Formula	Symmetry	Case	Method	Result	experiment
Na2SiN2(110) surface	No. 72	-	r²SCAN	surface energy γ 0.68 J m-2	-
anti-Ruddlesden-Popper Ba4Bi2O	-	-	HSE06	theoretical direct gap E_g^dir 1.06 eV; theoretical band gap with SOC 0.48 eV	-
Ag2SnSe2S	Cmc21	-	r²SCAN+rVV10	incompressibility 48 GPa	-
KTe2F9	P-1	-	r²SCAN+rVV10	incompressibility 25 GPa	-
Bi2Fe4O9	No. 55	-	HSE06	theoretical direct gap E_g^dir 3.60 eV	Bi2Fe4O9 (Pbam): smallest direct gap 2.8 eV (film, optical)
FeGe2 (iron digermanide)	No. 140	(110) surface plane	the study of adsorption in BEEF-vdW (on RPBE's structures)	standard deviation of the hydrogen adsorption energy over the BEEF-vdW ensemble 0.17 eV; standard deviation of the nitrogen adsorption energy over the BEEF-vdW ensemble 0.26 eV; σ_BEEF-vdW(ΔE_ads(H) − ΔE_ads(N)) 0.35 eV	-
Gd2W4O15	No. 14	O_{i}	r²SCAN	O binding energy (one added atom) -0.95 eV; effective volume of one added oxygen atom -2.1 Å^3; ΔM_tot of the cell on adding one O atom 0.00 μ_B	-
La5RuTe4	No. 87	-	r²SCAN	rigidity modulus 27 GPa; modulus of elasticity 68 GPa	-